Formula  Symmetry  System  Theory  Remark  Energy relative to its best terrace site (the lower of its 2 distinct values) [eV]  Energy relative to its best terrace site (the higher of its 2 distinct values) [eV]
nickel monoaluminide (NiAl)  Pm-3m  adsorbed Cl* on the (110) facet, unreconstructed vicinal (5 4 -1) surface, step along [1-11], 10.5 Å terraces, one Cl per 9.9 Å of step, Cl at mid-terrace bonded to 1 terrace Al and 2 terrace Ni  DFT (PBEsol)  not checked against measurements  0.00  0.03